r²SCAN gives CaZn3Ge2 in C2/m a density of states within about 0.4 eV of the Fermi energy of 0.203 states/eV per atom.
PBEsol gives RuCoNi₂Si₈ in Fmmm a density of states within about 0.4 eV of the Fermi energy of 0.304 states/eV per atom.